First-principles data

crystal  space group  system  functional  remark  result
HfO2  -  recoiling O atom, monoclinic baddeleyite structure with a < b < c and β = 99°, knocked-on atom with 4 bonded Hf neighbours, 192-atom cell, 0 K, initial velocity along [-0.2 -0.29 -1], 33° from aiming at a bonded neighbour, path missing the O atom 2.5 Å ahead by 0.9 Å, single trajectory after a 42.8 eV recoil  PBEsol on r²SCAN geometries  not checked against measurements  excess energy of the relaxed damaged cell over the undamaged cell 5.52 eV
bare monoclinic ZrO2(-111)  -  ligand transfer O* + BBr3 → O-BBr2* + Br*, which hands Br to a top Zr atom (originally bonded to 6 O), 1.33 nm² cell  ωB97M-V//r²SCAN+rVV10  not checked against measurements; a higher saddle may lie on the way; the ligand ends on another atom; the saddle covers only a later part of the step; the saddle covers only part of the step  reverse activation barrier, E_a,rev 0.29 eV
amorphous ternary oxide containing gallium and zinc in a mole ratio of 1 to 1  -  O atom (bonded to 1 Ga and 3 Zn; 2.73 Å from the defect) (the higher in shift of 2 such) at an O vacancy (charge +2; the missing O was bonded to 2 Ga and 2 Zn; nearest metals Ga at 1.8 Å, Ga at 2.0 Å, Zn at 2.1 Å, Zn at 2.6 Å and Zn at 3.4 Å)  r²SCAN  not checked against measurements; a learned potential made the glass; without the cell's charged background, about 0.2 eV higher per unit of positive charge; with the core hole its sign may differ  initial-state O 1s binding energy relative to the average for oxygen in the defect-free film 0.59 eV; initial-state ΔBE(O 1s) vs. the same atom without the defect 0.42 eV
decomposition of chemisorbed or physisorbed Hf(NH)Br3 to surface-bound HfNBr3 and H on Hf/N-terminated HfN(100)  -  -  rev-vdW-DF2  this method puts whole depositions too far uphill  reaction energy relative to isolated adsorbed species, without coadsorbate interactions 0.39 eV
an O vacancy holding one H in amorphous In-Ga oxide (In:Ga = 2:1)  -  18 sampled sites that can trap electrons, Fermi level at the conduction band minimum  DD-PBE0  a learned potential made the glass; not checked against measurements  proportion of sites with a stable charge of +1 100 %
amorphous ternary oxide containing gallium and zinc in a mole ratio of 2 to 1  -  O atom (bonded to 1 Ga and 2 Zn at 1.87 to 1.96 Å), undefected host, quenched structure no. 5  r²SCAN  such values missed their lab check; a learned potential made the glass; the sign means little, as η is near 1  NQCC C_Q for ¹⁷O 4.10 MHz; asymmetry parameter η of the electric field gradient tensor 0.99
alpha-cristobalite SiO2 (101) surface, single silanol coverage 4.9 /nm²  -  reaction O-Sb(OEt)2* + H2S → O-Sb(OEt)(SH)* + EtOH (co-reactant's ligand exchange; following O-H* + Sb(OEt)3 → O-Sb(OEt)2* + EtOH; the grafted Sb is bonded to one O of the surface), 1.63 nm² supercell  transition-state theory on HSE06-D3(BJ)//r²SCAN+rVV10  r2SCAN+rVV10 missed its lab check on barriers  log10 of the surface reaction rate constant in s⁻¹, starting from the adsorbed state, at 300 °C 7.7; log10 of the surface reaction rate constant in s⁻¹, starting from the adsorbed state, at 400 °C 8.2
adsorbate-free Mo (110) facet  -  C atom (bonded to H and 2 C, and to 2 Mo of the surface; one of 2 alike) of intact adsorbed CpH, areal coverage of 0.89 per square nanometer  r²SCAN ΔSCF on r²SCAN+rVV10 geometries  its lab check passed, but had no case like this  BE(C 1s) relative to the Fermi edge with single-line experimental calibration 284.32 eV
Pd2In  Pnma  -  r²SCAN  not checked against measurements  square of the intraband plasma energy along the a axis 13.5 eV²; squared Drude plasma frequency (ħω_p)² along b 28.7 eV²; squared Drude plasma frequency (ħω_p)² along c 41.4 eV²
gas-phase abstraction Cu(P(CH3)3)Cp + OH → Cu(P(CH2)(CH3)2)Cp + H2O  -  -  ωB97X-D3(BJ)  -  Δ‡S at 298 K and 1 bar (doublet PES, referenced to separated reactants) -131.2 J/(mol K); ΔZPVE from the separated reactants to the doublet TS 1.8 kJ mol⁻¹
NiSi  Pnma  C-H pair (C off-centre on a vacant Ni site and interstitial H), MnP type structure, 96-site supercell  PBEsol on rescaled r²SCAN geometries  not checked against measurements; may include binding to the vacancy beside C; the interaction reaches far, so further shells and periodic images may matter; only an order of magnitude, with no vibrational entropy  equilibrium log₁₀[c_pair/(c_1 c_2)] in dilute solution at 100 °C (c_1 and c_2 for unpaired atoms, all concentrations per host atom) 12.0; equilibrium log₁₀[c_pair/(c_1 c_2)] in dilute solution at 400 °C (c_1 and c_2 for unpaired atoms, all concentrations per host atom) 6.8
GeTe  R3m  polar rhombohedral phase, uniaxial tensile stress along [10-1-1], lateral stresses relaxed  r²SCAN  -  energy relative to the unstrained structure at 1% tensile strain 0.4 meV atom⁻¹; energy relative to the unstrained structure at 2.5% tensile strain 1.9 meV atom⁻¹; energy relative to the unstrained structure at 5% tensile strain 6.5 meV atom⁻¹; energy relative to the unstrained structure at 5.6% tensile strain 8.0 meV atom⁻¹; energy relative to the unstrained structure at 6.2% tensile strain 9.5 meV atom⁻¹; energy relative to the unstrained structure at 6.9% tensile strain 11.1 meV atom⁻¹